Computed values

[r2SCAN] Pd₄La₂Ge₃Sb in P4̄m2: ΔH_f = -0.9 eV atom⁻¹
[r2SCAN] GaIr₂Mg in P4/mmm: ΔH_f = -0.5 eV atom⁻¹